Computed values

HfTiTaPd (110) [P4mm], 11.4 Å film by PBEsol => vacuum work function 4.2 eV